First-principles data

crystal, symmetry, theory, ΘD (elastic) [K]
PbGeO₄, P2₁/c, MACE-MPA-0 (machine-learned potential), 427.7
Li4CdN2, R-3m, PBEsol, 510.9
ordered GeS₀.₅Se₀.₅Te, C2, PBEsol, 159.5
BaPd₂Pt₂Ag intermetallic, Imm2, PBEsol, 194.5